{"compound": "cubic ordered NaBr0.75Cl0.25", "space_group": "Pm-3m", "method": "PBEsol", "polycrystalline transverse sound velocity [km s⁻¹]": 2.055, "θD from the mean sound velocity [K]": 232.8}